compound & case & theory & remark & result \\
\hline
Ru(cyclo[CCHCHCHCHCH])(chd) adsorbed on Ru/Si-terminated CsCl-type RuSi(110) & chd: 1,3-cyclohexadiene & RPBE//rev-vdW-DF2 & the same calculation in rev-vdW-DF2 missed its lab check & E$_{form}$ (ref. Ru(s), CH$_{4}$(g), H$_{2}$(g)) 15.55 eV \\
substitutional F at the O site in amorphous InGaZnO$_{4}$ quenched at 3 K/ps & at an O site originally bonded to Zn at 1.97 Å, In at 2.10 Å, In at 2.27 Å, In at 2.45 Å, Fermi level at the conduction band minimum, against ½F2 and ½O2 & DD-PBE0 & a learned potential made the glass; not checked against measurements; one site in one model & formation energy of the defect in the +1 charge state -0.90 eV \\
cyclo[CH$_{2}$CH$_{2}$CH$_{2}$CH$_{2}$CH](ads) on Rh(211) & - & RPBE//rev-vdW-DF2 & the same calculation in rev-vdW-DF2 missed its lab check & formation energy referenced to gas-phase CH$_{4}$ and H$_{2}$ 4.71 eV \\
cyclo[C(CH2CH3)(SiH)CHCHCHCH] adsorbed on Ni/Si-terminated NiSi(010) (axes b < a < c) & - & r2SCAN+rVV10//rev-vdW-DF2 & the same calculation in rev-vdW-DF2 missed its lab check & formation energy relative to CH$_{4}$(g), SiH$_{4}$(g) and H$_{2}$(g) 5.26 eV \\
F on O's site in amorphous In-Ga-Zn oxide (In:Ga:Zn = 1:3:6) & at an O site originally bonded to Zn at 1.92 Å, Zn at 1.97 Å, Ga at 2.03 Å, In at 2.23 Å, Fermi level at the conduction band minimum, against ½F2 and ½O2 & r²SCAN & a learned potential made the glass; not checked against measurements; one site in one model; a lower form of another sort isn't counted & formation energy of the defect in the +1 charge state -0.67 eV \\
O vacancy near the amorphous-Al$_{2}$O$_{3}$/bixbyite-In$_{2}$O$_{3}$(001) interface & 1.2 Å into the amorphous Al2O3 from interface 1, at a site bonded to 2 Al + 1 In, Fermi level at the VBM of bixbyite In2O3, against O2 molecules & r²SCAN & one site in one model; a lower structure may be missing; not checked against measurements & formation energy, charge state +2 -0.26 eV \\
O interstitial in 1:1:4 (In:Ga:Zn) amorphous In-Ga-Zn oxide & at a site where it rests at charge 0 as a peroxide ion, with O bonded to Zn at 1.94 Å, Zn at 2.02 Å, Zn at 2.26 Å, and O bonded to In at 2.11 Å, In at 2.19 Å, Fermi level at the conduction band minimum, against ½O2 & r²SCAN & a learned potential made the glass; not checked against measurements, and a related check on crystals missed; a single hole may be bound too weakly; one site in one model & formation energy of the defect in the -1 charge state 0.25 eV \\
COOH on Pt(111) & - & rev-vdW-DF2 & this method missed its lab check & formation energy relative to H$_{2}$O(g), CH$_{4}$(g) and H$_{2}$(g) 1.35 eV \\
CF2C(O)CHC(CF)O adsorbed on Cu(111) & - & RPBE//rev-vdW-DF2 & the same calculation in rev-vdW-DF2 missed its lab check & formation energy ΔE$_{f}$ with respect to gaseous H$_{2}$O, CH$_{4}$, HF and H$_{2}$ 13.32 eV \\
CCHC(C)O on Mo(321) & - & r2SCAN+rVV10//rev-vdW-DF2 & the same calculation in rev-vdW-DF2 missed its lab check & formation energy relative to CH$_{4}$(g), H$_{2}$O(g) and H$_{2}$(g) 3.29 eV \\
SiF/TaSi$_{2}$(10$\bar{1}$2) (Si-terminated) & - & rev-vdW-DF2 & this method missed its lab check & formation energy relative to HF(g), SiH$_{4}$(g) and H$_{2}$(g) -1.77 eV \\
Ru(dmbd)(CO)2 adsorbed on Ru(10-11) & dmbd: 2,3-dimethylbutadiene & rev-vdW-DF2 & this method missed its lab check & energy of formation from Ru(s), CH$_{4}$(g), H$_{2}$O(g) and H$_{2}$(g) 5.59 eV \\
SiClF/Ti$_{5}$Si$_{3}$(0001) with mixed Si/Ti termination & - & r2SCAN+rVV10//rev-vdW-DF2 & the same calculation in rev-vdW-DF2 missed its lab check; run without spin, with rev-vdW-DF2's change with spin added; the program warned about an electronic state & formation energy ΔE$_{f}$ with respect to gaseous HF, SiH$_{4}$, HCl and H$_{2}$ -3.85 eV \\
cyclo[CH(SiI2)CHCHCHCH] adsorbed on Si-terminated NbSi2(10-12) & - & RPBE//rev-vdW-DF2 & the same calculation in rev-vdW-DF2 missed its lab check; a bond is so stretched that an adsorbate may be little more than its pieces; some starts fell apart, so it may be short-lived & formation energy ΔE$_{f}$ with respect to gaseous HI, SiH$_{4}$, CH$_{4}$ and H$_{2}$ 5.15 eV \\
one extra H2O molecule (intact or dissociated into two OH groups) in amorphous In-Ga-Zn-O (In:Ga:Zn = 10:1:1) & at a site beside a void where it rests at charge 0 as two hydroxyls, with O bonded to Zn at 2.11 Å, In at 2.16 Å, In at 2.26 Å, and O bonded to Zn at 2.10 Å, In at 2.14 Å, In at 2.39 Å, Fermi level at the conduction band minimum, against water vapour & DD-PBE0 & a learned potential made the glass; not checked against measurements, and a related check on crystals missed; without dispersion; one site in one model & formation energy of the defect in the 0 charge state -0.98 eV \\
hydrogen adatom on the Si-terminated (111) facet of C54-type TiSi$_{2}$ already carrying 8.8 adsorbed Si atoms per nm² & 1.36 nm² cell & optB88-vdW//rev-vdW-DF2 & the same calculation in rev-vdW-DF2 missed its lab check on clean surfaces & E$_{form}$ (ref. H$_{2}$(g)) -0.20 eV; shift in adsorption energy vs. the clean surface (positive if weaker) 0.05 eV \\